DFT results

We ran r2SCAN+rVV10 on a surface Ge atom (bonded to 3 Ge, and to Si of the adsorbate; 0.5 Å below the adsorbate-free surface's top heavy atom; one of 2 alike) beside the adsorbed product of the step Si2Cl6 → SiCl3* + SiCl3* (SiCl3 = trichlorosilyl) on clean Ge(100)-p(2×2) with buckled dimers (adsorbed at an areal density of 0.78/nm²) (remark: the product may have lower forms) and found that its shortest bond length Ge-Ge is 2.47 Å, its longest bond length Ge-Ge is 2.51 Å and its bond length Ge-Si (to the adsorbate) is 2.37 Å.